| formula | space group | functional | result |
|---|---|---|---|
| ordered MnSe0.5S0.5 | Pmc21 | r2SCAN+rVV10 | magnetic moment 0.00 μ_B/atom |
| Cu4S5 | P63/mmc | r2SCAN | enthalpy of formation -0.23 eV/atom |
| GaRbBr3 | Fm-3m | rev-vdW-DF2 | crystal density 4.07 g/cm3; signed distance to the hull of all other phases (positive above) 81 meV per atom |
| VFeCaO5 | P212121 | r2SCAN | maximum atomic magnetic moment μ_max 3.64 μB; magnetization 0.00 T; magnetic energy difference ΔE = E_other − EFM (lowest-energy other order) -136 meV per magnetic atom |
| HgMgBaP2 | P3m1 | r2SCAN+rVV10 | mean atomic volume 24.9 Å³ per atom |
| Fe2CuS6 | Pnnm | PBE | enthalpy of formation -0.34 eV/atom |
| NiTiGe | Pnma | r2SCAN | mean atomic volume 13.7 Å³ per atom |
| Al3Pd2La | C2/m | r2SCAN | enthalpy of formation -0.83 eV/atom |